First-principles data

## rhombohedral platinum disulfide [#166]
r2SCAN+rVV10 results
bulk modulus divided by modulus of rigidity: 1.83
longitudinal sound velocity vL: 3.40 km s⁻¹
transverse sound velocity: 1.91 km s⁻¹
average speed of sound: 2.13 km s⁻¹
ΘD: 234 K
amorphous limit of the lattice thermal conductivity: 0.55 W/(m·K)

## rhombohedral ZnAgF6 [#148]
r²SCAN results
bulk modulus divided by modulus of rigidity: 1.22
longitudinal sound velocity vL: 3.65 km s⁻¹
transverse sound velocity: 2.28 km s⁻¹
average speed of sound: 2.52 km s⁻¹
ΘD: 320 K
amorphous limit of the lattice thermal conductivity: 0.84 W/(m·K)

## tetragonal RuLaGeO [#129]
r2SCAN+rVV10 results
remark: metallic, and in good metals electrons carry most of the heat
bulk modulus divided by modulus of rigidity: 2.26
longitudinal sound velocity vL: 4.53 km s⁻¹
transverse sound velocity: 2.39 km s⁻¹
average speed of sound: 2.67 km s⁻¹
ΘD: 301 K
amorphous limit of the lattice thermal conductivity: 0.74 W/(m·K)

## Nb2Pd3 [I4/mmm]
r²SCAN results
remark: metallic, and in good metals electrons carry most of the heat
bulk modulus divided by modulus of rigidity: 2.76
longitudinal sound velocity vL: 5.23 km s⁻¹
transverse sound velocity: 2.58 km s⁻¹
average speed of sound: 2.90 km s⁻¹
ΘD: 344 K
amorphous limit of the lattice thermal conductivity: 0.92 W/(m·K)